First-principles data

Zr2TeBr6 (C2/m) / r2SCAN+rVV10 / formation enthalpy: -1.5 eV per atom
half-Heusler TmPtSb / r²SCAN / formation enthalpy: -1.4 eV per atom
TaAl2 (P6_3/mmc) / r²SCAN / formation enthalpy: -0.3 eV per atom
Zr4Ta2N3 (P4mm) / r²SCAN / formation enthalpy: -1.3 eV per atom
Ni5ZnGaGe (Pmm2) / r²SCAN / formation enthalpy: -0.2 eV per atom
CsCrBr3 (P6_3/mmc) / r2SCAN+rVV10 / formation enthalpy: -1.5 eV per atom
BaPbI2F2 (P4/nmm) / HSE06+D3 / formation enthalpy: -2.3 eV per atom
CuInF6 (R-3) / r²SCAN / formation enthalpy: -2.2 eV per atom
K3UO2F5 (I4_1/a) / r²SCAN / formation enthalpy: -3.3 eV per atom
Na6BiSb (P-6m2) / GGA-PBE / formation enthalpy: -0.4 eV per atom
YTa4B4 (Immm) / GGA-PBE / formation enthalpy: -0.6 eV per atom
Rb3NiO2(CO3) (P-1) / r2SCAN+U / formation enthalpy: -1.6 eV per atom
GdNi2Ir3 (P6/mmm) / r²SCAN / formation enthalpy: -0.4 eV per atom
RbCaCrF5 (Pmmm) / r2SCAN+U+rVV10 / formation enthalpy: -3.3 eV per atom
RbNaVSe3 (C2/c) / r2SCAN+rVV10 / formation enthalpy: -1.1 eV per atom
YAcSeS2 (Cmc2_1) / r2SCAN+rVV10 / formation enthalpy: -2.5 eV per atom
Tl3ThF7 (Cmcm) / r2SCAN+rVV10 / formation enthalpy: -3.1 eV per atom
BaCoSiO4 (R3) / r2SCAN+U / formation enthalpy: -2.7 eV per atom
cubic perovskite RbNbO3 / r²SCAN / formation enthalpy: -2.7 eV per atom
SrRh2 (Fd-3m) / r²SCAN / formation enthalpy: -0.3 eV per atom
Tl2SnTe2 (Cm) / r2SCAN+rVV10 / formation enthalpy: -0.3 eV per atom
K2IrF6 (P-3m1) / r²SCAN / formation enthalpy: -2.4 eV per atom
Zr2FeCoSb2 (P-4m2) / GGA-PBE / formation enthalpy: -0.6 eV per atom
RbGeH3 (R3m) / r²SCAN / formation enthalpy: -0.2 eV per atom
orthorhombic SrSnO3 (Pnma) / r²SCAN / formation enthalpy: -2.5 eV per atom
Fe4O3F5 (Cmcm) / r2SCAN+U / formation enthalpy: -2.2 eV per atom
PaCo2Si2 (P4/nmm) / r²SCAN / formation enthalpy: -0.7 eV per atom
BaSrMg7Pt (P4mm) / r²SCAN / formation enthalpy: -0.2 eV per atom
NaCaCd3Tl (P63mc) / r²SCAN / formation enthalpy: -0.2 eV per atom
Mn(NH3)2Br2 (C2/m) / r2SCAN+rVV10 / formation enthalpy: -0.7 eV per atom [experiment: Mn(NH3)2Br2 (phase not stated): formation enthalpy = -155.2 kcal/mol (single crystal, 298.15 K)]
ScMg5Pt6Sn3 (P3m1) / GGA-PBE / formation enthalpy: -0.8 eV per atom
Y3O3BrCl2 (Cmme) / r2SCAN+D4 / formation enthalpy: -3.4 eV per atom